Within r2SCAN+D3(BJ), ZrVBr6 in P-31m (at 4.5 GPa) is found to have a net magnetic moment μ of 0.0 Bohr magnetons per atom. Li2CdSnBr6 in R3 was studied in DFT (r2SCAN) (remark: without LO-TO splitting), where its highest optical phonon frequency at Γ equals 228 cm-1. Within HLE17, K<sub>2</sub>SCl<sub>6</sub> in C2/m, no. 12 (remark: doubtful) is found to have a m<sub>h</sub>* (harmonic average over directions) of 2.587 mₑ. Within DFT (r2SCAN), CsNaMgSe<sub>2</sub> in I-4m2, no. 119 is found to have a CBM effective mass of 0.26 mₑ. Within DFT (r2SCAN), ZrAl<sub>2</sub>Ga in I4/mmm, no. 139 (using the ZrAl<sub>2</sub>Si cell parameters) is found to have a nearest-neighbor distance averaged over all atoms of 2.715 angstrom and a ⟨d⟩ from the Ga site to its 12 NNs of 2.881 angstrom. Within rev-vdW-DF2, LaPtSb in P3m1, no. 156 is found to have an electronic density of states near the Fermi level (within about 0.2 eV) of 0.411 states/eV per atom and a ⟨v<sub>F</sub>⟩ of 3.796 10⁵ m/s. Within DFT (r2SCAN), SrPbZnO<sub>2</sub>ICl in Cm, no. 8 is found to have a m<sub>h</sub>* (harmonic average over directions) of 0.896 mₑ. Within DFT (r2SCAN), ordered HgGaS<sub>1.5</sub>Se<sub>0.5</sub> in Cm, no. 8 (remark: doubtful: it includes the strain energy of another functional's geometry) is found to have a ΔE<sub>f</sub> of -0.3 eV atom⁻¹. Within DFT (PBEsol), ScTaO4 in C2/c (-3.6% biaxial strain in the (001) plane, other dimensions held) is found to have a lowest zone-centre optic mode frequency (negative when imaginary) of -43.46 cm-1. Within LAK, 3R-NbSe<sub>2</sub> in R3m, no. 160 (+1% (0001) biaxial strain) is found to have a theoretical band gap of 0.0 eV. When unstrained NbSe2 (2H, P63/mmc) is measured, the band gap is 0 eV (a metal, no gap). ordered PbSnSe<sub>0.5</sub>STe<sub>0.5</sub> in Pmmm, no. 47 was studied in mBEEF, where its volume equals 28 Å³/atom. In<sub>2</sub>Se in P-3m1, no. 164 was studied in hybrid DFT (HSE06) (remark: without LO-TO splitting), where its highest optical phonon frequency at Γ equals 118 cm-1. Within PET-OMAD-S (machine-learned potential), YPt2Li in I4/mmm is found to have a C<sub>44</sub> of 42.75 GPa, a Voigt-Reuss-Hill Poisson ratio ν<sub>VRH</sub> of 0.361, a longitudinal sound velocity v<sub>l</sub> (polycrystalline) of 3.672 km s⁻¹, a transverse acoustic velocity v<sub>T</sub> in polycrystalline form of 1.714 km s⁻¹ and a Debye temperature (elastic) of 223.7 K. GaAlAsSb in Pmm2 (-1.6% biaxial strain in the (001) plane) was studied in PBEsol on HSE06 bands with spin–orbit coupling, where its electron mobility averaged over all directions at room temperature equals 2124 cm²/(V s), its average electron mobility in the strained plane at room temperature equals 1887 cm²/(V s), its electron mobility perpendicular to the strained plane at room temperature equals 2599 cm²/(V s), its hole mobility at room temperature averaged over x, y and z equals 1015 cm²/(V s), its average hole mobility in the strained plane at room temperature equals 1169 cm²/(V s) and its out-of-plane hole mobility at room temperature (normal to the strain plane) equals 706.3 cm²/(V s). GaAl<sub>2</sub>As<sub>2</sub>P in I-4m2, no. 119 was studied in HLE17, where its CBM effective mass equals 0.15 mₑ. RbCdSbBr3Cl3 in #1 (+1.6% uniaxial deformation along [100]) was studied in BLYP, where its energy difference ΔE with respect to the unstrained lattice equals 0.514 meV per atom and its uniaxial stress (+ tensile, − compressive) equals 0.224 GPa. Within DFT (LDA), BiGaS3 in P21/m (remark: doubtful: it relaxed to a cell whose proportions differ from the given one's by over 8%) is found to have a volume of 24 Å³/atom. Within PET-OMAD-S (machine-learned potential), CuGeSbTe in R3m (+1.2% shear strain between [0001] and [11-20]) (remark: without LO-TO splitting) is found to have a highest optical phonon frequency at Γ of 231 cm-1. HfCo<sub>2</sub>Al in I4/mmm, no. 139 was studied in DFT (r2SCAN), where its volume equals 14 Å³/atom. Within r2SCAN+SOC, ZnPtSn in F-43m, no. 216 is found to have a volume of 19 Å³/atom. Within DFT (LDA), CdZnSn in P6<sub>3</sub>mc, no. 186 is found to have a ΔE<sub>f</sub> of 0.1 eV atom⁻¹. Within DFT (LDA), ordered Sn<sub>0.375</sub>Si<sub>0.625</sub> in R3m, no. 160 is found to have a theoretical lowest direct bandgap of 0.164 eV. Within DFT (PBEsol), Pt<sub>4</sub>ZnCuAl<sub>2</sub> in Cmmm, no. 65 is found to have an electronic density of states near the Fermi level (within about 0.2 eV) of 0.212 states/eV per atom, a G<sub>VRH</sub> of 87.40 GPa, an E<sub>VRH</sub> of 230.9 GPa, a Voigt-Reuss-Hill Poisson ratio ν<sub>VRH</sub> of 0.321, a longitudinal sound velocity v<sub>l</sub> (polycrystalline) of 4.789 km s⁻¹ and a transverse acoustic velocity v<sub>T</sub> in polycrystalline form of 2.459 km s⁻¹. Within DFT (PBEsol), Sc2WMo in P4mm is found to have a Debye temperature (elastic) of 333.6 K. Within DFT (PBEsol), Sc<sub>2</sub>PN in P4/mmm, no. 123 (external pressure of 4.5 GPa) is found to have a lowest zone-centre optic mode frequency (negative when imaginary) of -138.3 cm-1. ordered RbLiTe<sub>0.25</sub>Se<sub>0.75</sub> in I4mm, no. 107 was studied in PET-OMat-S (machine-learned potential), where its volume equals 29 Å³/atom. Within optB88-vdW, Mg<sub>3</sub>ZrAu<sub>4</sub> in Im-3m, no. 229 is found to have an electronic density of states near the Fermi level (within about 0.2 eV) of 0.658 states/eV per atom. TiPd<sub>7</sub> in Fm-3m, no. 225 was studied in MS-B86bl, where its ΔE<sub>f</sub> equals -0.3 eV atom⁻¹. Within HISS+SOC, Ba<sub>2</sub>LaNbO<sub>6</sub> in R-3, no. 148 (-0.8% (0001) biaxial strain) is found to have a theoretical lowest direct bandgap of 5.476 eV. RbIrS2 in R-3m was studied in vdW-DF-cx (remark: without LO-TO splitting), where its highest optical phonon frequency at Γ equals 347 cm-1. Within DFT (PBEsol), ordered Mg<sub>0.5</sub>Zn<sub>0.5</sub>Se in R-3m, no. 166 is found to have a G<sub>VRH</sub> of 35.20 GPa, an E<sub>VRH</sub> of 90.90 GPa, a C<sub>11</sub> of 123.7 GPa, a C<sub>12</sub> of 51.80 GPa and a C<sub>13</sub> of 42.41 GPa. VNi2Al2Ga in I4/mmm was studied in PET-OMat-S (machine-learned potential), where its compression modulus equals 152 GPa.